Compound; Symmetry; Method; Onset of direct absorption at 1 per μm [eV]; Computed onset above band gap [eV]; Onset of direct absorption at 10 per μm [eV]; Direct absorption at 589 nm [per μm]; Efficiency of an ideal solar cell 0.5 μm thick by direct absorption [%]
Ba2TiS4; P2_1/m; r2SCAN+rVV10 shifted to the HSE06 gap; 3.42; 0.12; 3.61; 0.00; 1.7